Calculated properties

YTaO4 (space group I41md), (110) surface, 7.3 Å film; DFT-r2SCAN; surface energy γ 1.03 J m-2
Zr₂Pt₂Ga (space group C2/c); DFT-r2SCAN; density of states within about 0.2 eV of the Fermi energy 0.739 states/eV per atom
Fe₄Pd₄Ni (space group I4/mmm), (001) surface, d_slab = 7.2 Å; DFT-HSE06 (remark: doubtful: it includes the strain energy of another functional's geometry); surface energy γ 1.58 J m-2
Zn₃HgS₂Se₂ (space group C2); DFT-PBEsol; K_0 67 GPa
Ag3AsS4 (space group I-42m), (100) surface, 8.4 Å film; DFT-PBEsol; VBM depth below vacuum 5.72 eV
KTl (space group Cmce), neutral O interstitial, 24-atom cell, Tl-rich; DFT-PBEsol; formation energy E_f -2.37 eV
Sr2MgRhO6 (space group R-3), Eu substituting for Sr, 1 in 6; DFT-PBEsol (remark: not the ground state; doubtful); substitution energy E_sub -1.53 eV
Cs₂KI₃ (space group P-3m1), (11-20) surface, d_slab = 5.2 Å; DFT-HSE06; mean distance to the closest neighbouring atom 3.550 Å; film thickness (nucleus to nucleus) 2.626 Å; minimum nearest-neighbour distance 3.396 Å
TiTa₃Nb₂C₃ (space group P3m1), neutral V_C (site 1 of 3), 36-atom supercell, elemental reference states; DFT-r2SCAN; formation energy E_f 3.32 eV
VTaC₂ (space group P4mm), neutral vanadium on the tantalum site (site 2 of 3), 48-atom host supercell; DFT-PBEsol; density of states within about 0.4 eV of the Fermi energy 0.458 states/eV per atom
YTlSeTe (space group P-6m2); PET-OMAD-S (machine-learned potential); K_0 38 GPa
MnFe₃Ni (space group R3m); DFT-PBEsol (remark: doubtful); cell length a 2.424 Å; lattice parameter c 30.00 Å; crystallographic density D_x 9.177 g/cc; mean distance to the closest neighbouring atom 2.398 Å; mean nearest-neighbour (NN) distance of nickel for a coordination number of 12 2.452 Å
Mg₃RuZn₈ (space group P3m1), Sn_Mg (next to 1 Mg, 3 Ru and 12 Zn), 1/9 substitution; DFT-HSE06; density of states within about 0.4 eV of the Fermi energy 0.214 states/eV per atom
Ti₂Ta₅ (space group I4/mmm); DFT-PBEsol; lowest zone-centre optic mode frequency (negative when imaginary) 52.75 1/cm
Os4SiGe3 (space group R3); DFT-HSE06; calculated bandgap energy 0.99 eV
In₆As₅Sb (space group C2), neutral In_As (site 4 of 5), 36-atom host supercell; DFT-PBEsol (remark: doubtful); M_tot per cell 0.499 μ_B; largest on-site spin moment 0.066 μ_B